Within PBE0-D3(BJ), gaseous MoF5(NEtMe) is found to have a min. d(Mo-F) (central atom–ligand) of 1.844 angstrom, a longest Mo-F bond length, centre to ligand of 1.862 angstrom, a central-atom-to-ligand Mo-N distance of 1.909 angstrom, an IAO atomic charge at the Mo center of 2.17 e and a q$_{Bader}$(Mo), central atom of 3.10 e. Within PBE0-D3(BJ), gaseous MoF5(OMe) is found to have a min. d(Mo-F) (central atom–ligand) of 1.836 angstrom, a longest Mo-F bond length, centre to ligand of 1.853 angstrom, a central-atom-to-ligand Mo-O distance of 1.797 angstrom, an IAO atomic charge at the Mo center of 2.25 e and a q$_{Bader}$(Mo), central atom of 3.22 e.